Simulation summary

MACE-MPA-0 (machine-learned potential) predicts that B4As3P in P-43m has a Vickers hardness predicted by an empirical model of 12.60 GPa, a longitudinal sound speed in the polycrystalline material of 7.814 km s⁻¹, a speed of sound (shear waves, polycrystal) of 4.228 km s⁻¹ and a θ_D from the mean sound velocity of 593.0 K.